## Ca5MnO6 in C2/m
HSE06 hybrid DFT results
largest atom-resolved magnetic moment: 4.37 μB
μ_0M_s: 0.00 T
lowest energy among non-FM spin configurations, referenced to FM: -5 meV per magnetic atom